When one Cl atom captured by the Mo monovacancy in MoSi₂ (space group I4/mmm, #139) is calculated with r2SCAN+rVV10 on rescaled r2SCAN geometries (remark: not checked against measurements), the log10 of the vacancies per host atom needed to trap half of the Cl (100 °C) is -80.4, the log10 of the vacancies per host atom needed to trap half of the Cl (400 °C) is -44.5 and the log10 of the vacancies per host atom needed to trap half of the Cl (800 °C) is -27.8.
We ran PBEsol on rescaled r2SCAN geometries on one Cl atom captured by the C monovacancy in Ti₂CN (space group I4₁/amd, #141) (remark: not checked against measurements; the lowest interstitial has a host atom off its site, which may take a high barrier to reach; in the undisturbed crystal it would dissolve less, bind to vacancies much more strongly and perhaps move faster; the small cell strains the interstitial, raising its energy; the lone vacancy reconstructs, with one N atom moved from its own site to a site of C) and found that its log10 of the vacancies per host atom needed to trap half of the Cl (100 °C) is -72.7, its log10 of the vacancies per host atom needed to trap half of the Cl (400 °C) is -40.2 and its log10 of the vacancies per host atom needed to trap half of the Cl (800 °C) is -25.1.